First-principles data

Compound  Symmetry  System  Theory  Result
NbB3  C2/c  -  r2SCAN  lattice parameter a 5.349 Å; unit-cell edge length b 3.080 Å; c lattice constant 16.82 Å; cell angle beta (conventional cell) 93.35 deg
orthorhombic FeCoNi  Imm2  aluminum-on-nickel substitution, 1 in every 9 substituted  PBEsol  lattice parameter a 2.448 Å; unit-cell edge length b 3.533 Å; c lattice constant 7.451 Å; average distance from the impurity site to the 12 nearest atoms 2.513 Å; volumetric strain based on volume per atom 0.483 %
tetragonal TaW3  P4/mmm  titanium-on-tungsten substitution (next to 8 W), 1 in every 24 substituted  r2SCAN  lattice parameter a 4.518 Å; c lattice constant 3.195 Å; average distance from the impurity site to the 8 nearest atoms 2.785 Å; volumetric strain based on volume per atom -0.039 %
cubic Y2NiZn  Fm-3m  -  r2SCAN  lattice parameter a 6.927 Å; crystallographic density Dx 6.033 g/cm^3; mean distance to the closest neighbouring atom 2.999 Å; separation of the closest pair of atoms 2.999 Å
Mg3Sc3CuGe2  P-62m  -  r2SCAN  lattice parameter a 6.971 Å; c lattice constant 4.050 Å; crystallographic density Dx 4.059 g/cm^3; mean distance to the closest neighbouring atom 2.740 Å; separation of the closest pair of atoms 2.644 Å
tetragonal LaY2In3  P4/mmm  mercury-on-indium substitution (14-fold site), 1 in every 12 substituted  r2SCAN  lattice parameter a 3.790 Å; c lattice constant 11.62 Å; average distance from the impurity site to the 14 nearest atoms 3.451 Å; volumetric strain based on volume per atom -0.262 %
In3SbTe2  P-3m1  Se substituting for Te, 1 in 8  r2SCAN  lattice parameter a 4.343 Å; c lattice constant 10.64 Å; average distance from the impurity site to the 6 nearest atoms 3.043 Å; volumetric strain based on volume per atom -1.432 %
monoclinic Ba3Hg10In  C2/m  tin-on-mercury substitution (10-fold site), 1 in every 20 substituted  r2SCAN  lattice parameter a 16.09 Å; unit-cell edge length b 10.11 Å; c lattice constant 5.244 Å; average distance from the impurity site to the 10 nearest atoms 3.358 Å; volumetric strain based on volume per atom 0.161 %
monoclinic Sr2CaPbSe4  P2/m  bismuth-on-lead substitution, 1 in every 4 substituted  r2SCAN  lattice parameter a 7.485 Å; unit-cell edge length b 4.430 Å; c lattice constant 7.562 Å; average distance from the impurity site to the 6 nearest atoms 3.065 Å; volumetric strain based on volume per atom 0.143 %
hexagonal Ti5Sn3  P63/mcm  aluminum-on-tin substitution, 1 in every 12 substituted  r2SCAN  lattice parameter a 8.015 Å; c lattice constant 5.409 Å; average distance from the impurity site to the 11 nearest atoms 2.842 Å; volumetric strain based on volume per atom -0.925 %
rhombohedral Zn2GeO4  R-3  indium-on-zinc substitution (site 1 of 2), 1 in every 12 substituted  r2SCAN  lattice parameter a 14.33 Å; c lattice constant 9.597 Å; average distance from the impurity site to the 4 nearest atoms 2.069 Å; volumetric strain based on volume per atom 1.991 %
PtPdTe2Se2  Pc  -  r2SCAN  lattice parameter a 6.497 Å; unit-cell edge length b 6.417 Å; c lattice constant 6.409 Å; crystallographic density Dx 8.883 g/cm^3; mean distance to the closest neighbouring atom 2.633 Å; cell angle beta (conventional cell) 90.52 deg
tetragonal TiTaC2  P4mm  vanadium-on-tantalum substitution (site 3 of 3), 1 in every 12 substituted  r2SCAN  lattice parameter a 3.107 Å; c lattice constant 13.14 Å; average distance from the impurity site to the 6 nearest atoms 2.163 Å; volumetric strain based on volume per atom -0.829 %
Ti2Ni2InSb  I-42d  -  HSE06  lattice parameter a 5.879 Å; c lattice constant 11.78 Å; crystallographic density Dx 7.337 g/cm^3; mean distance to the closest neighbouring atom 2.532 Å; average bond length from Ti to its 4 closest atoms 2.548 Å
hexagonal La3AgSnS7  P63  phosphorus-on-sulfur substitution (site 2 of 3), 1 in every 14 substituted  HSE06  lattice parameter a 10.52 Å; c lattice constant 5.993 Å; average distance from the dopant site to its nearest neighbor 2.476 Å; volumetric strain based on volume per atom -0.034 %
GaAlN2  P3m1  Si substituting for N (site 7 of 8), 4.17% Si  r2SCAN  lattice parameter a 3.171 Å; c lattice constant 20.70 Å; average distance from the impurity site to the 4 nearest atoms 2.242 Å; volumetric strain based on volume per atom 3.242 %